DFT results

Q: What does HSE06-D3(BJ)//r²SCAN+rVV10 give for the ligand transfer O* + CCl4 → O-CCl3* + Cl*, which hands Cl to a top Ti atom (originally bonded to 5 O) on bare r-TiO₂(110) (r = rutile) (1.15 nm² supercell) (remark: not checked against measurements; sensitive to the slab's thickness)?
A: The adsorption energy before reaction (negative if bound) is -0.82 eV.

Q: What does HSE06-D3(BJ)//r²SCAN+rVV10 give for the reaction PH3(g) + Cl* → PH2* + HCl(g) (exchange with a surface group; the two bonds swap partners) at a surface Ge atom next to Si on Cl-terminated Si(001)-(2×1) (2.36 nm² supercell) (remark: not checked against measurements)?
A: The adsorption energy before reaction (negative if bound) is -0.17 eV, the reaction energy (from the separated reactants to the separated products) is 0.08 eV and the reaction energy (from the separated reactants to the adsorbed products, before desorption) is 0.33 eV.

Q: What does r²SCAN+rVV10 give for the etch step (*Si)SiBr3 + Br(g) → *Si• + SiBr4(g) (Br• breaking the last Si-Si back bond) on Si(111), with one H on each top Si atom (1.15 nm² cell) (remark: not checked against measurements; without the halogen atom's spin-orbit coupling)?
A: The adsorption energy before reaction (negative if bound) is -0.35 eV and the reaction energy (from the separated reactants to the separated products) is -0.95 eV.

Q: What does ωB97M-V//r²SCAN+rVV10 with a CCSD(T) cluster correction give for the reaction O-MoCl2(OH)2* + H2O → O-MoCl(OH)3* + HCl (co-reactant's ligand exchange; following O-H* + MoCl5 → O-MoCl4* + HCl and then O-MoCl4* + H2O → O-MoCl3(OH)* + HCl and then O-MoCl3(OH)* + H2O → O-MoCl2(OH)2* + HCl; the grafted Mo is bonded to one O of the surface) on α-cristobalite SiO₂(101) with 4.9 single Si-OH groups per nm² (1.63 nm² supercell) (remark: not checked against measurements)?
A: The adsorption energy before reaction (negative if bound) is -0.81 eV.

Task: estimate the rev-vdW-DF2//r²SCAN+rVV10 result for the reaction SiHCl3(g) → SiHCl2* + Cl* (dissociative adsorption) at two neighbouring atoms of a step's edge (bare Si and bare Si) on otherwise H-covered 4H-SiC(000-1) with bilayer steps (2.62 nm² cell) (remark: not checked against measurements; a structure isn't fully relaxed; its electronic state is in doubt).
Answer: adsorption energy before reaction (negative if bound) -0.40 eV and reaction energy (from the separated reactants to the product) -3.13 eV

Task: estimate the r²SCAN+rVV10 result for the etch step PF3(g) → F (on 2 Hf) + PF2 (on 1 Hf and 1 O) (PF3 breaking its P-F bond) on bare monoclinic HfO2(001) (1.06 nm² cell) (remark: not checked against measurements; the surface is metastable, as it has a lower form).
Answer: adsorption energy before reaction (negative if bound) -0.87 eV and reaction energy (from the separated reactants to the product) -3.26 eV

Q: What does RPBE//r²SCAN+rVV10 give for the ligand transfer F* + BCl3 → Cl* + BFCl2, which hands Cl to a top Si atom (originally bonded to 3 N and 1 F) on β-Si₃N₄(0001) slab whose surface carries 6.0 F atoms and 6.0 NH species per nm² (1.50 nm² supercell) (remark: not checked against measurements)?
A: The adsorption energy before reaction (negative if bound) is 0.21 eV, the reaction energy (from the separated reactants to the separated products) is 0.16 eV, the reaction energy (from the separated reactants to the adsorbed products, before desorption) is 0.42 eV and the desorption energy of the gaseous product is -0.26 eV.

Q: What does ωB97M-V//r²SCAN+rVV10 give for the etch step *Al + *OH + HF(g) → *Al-F + H2O(g) (HF turning OH into H2O) on hydroxylated α-Al2O3(0001), with 15.3 bridging OH per nm² (1.37 nm² cell) (remark: not checked against measurements)?
A: The adsorption energy before reaction (negative if bound) is -0.84 eV, the reaction energy (from the separated reactants to the separated products) is -0.63 eV, the reaction energy (from the separated reactants to the separated products, at the best site found) is -0.69 eV, the reaction energy (from the separated reactants to the adsorbed products, before desorption) is -1.16 eV and the desorption energy of the gaseous product is 0.53 eV.

Task: estimate the RPBE//r²SCAN+rVV10 result for the etch step (*Ge)2(*GeH)GeH + HBr(g) → (*Ge)2GeHBr + *GeH2 (HBr breaking the Ge-Ge dimer bond) on H-Ge(100) surface (2×1, 1 H on each dimer atom) (cell area 1.28 nm²) (remark: not checked against measurements).
Answer: adsorption energy before reaction (negative if bound) 0.07 eV and reaction energy (from the separated reactants to the product) -0.24 eV